First-principles data

compound	space group	case	method	result
PbZrO4	Cmmm	-	HSE06	calculated band-gap energy 2.5 eV
Zr5CuIn3	P63/mcm	gap: HSE06	PBEsol, with independent particles	absorber thickness for OD = 3 at λ = 193 nm 41 nm; index of refraction of the film at 193 nm 1.94; film extinction coefficient at 193 nm 2.54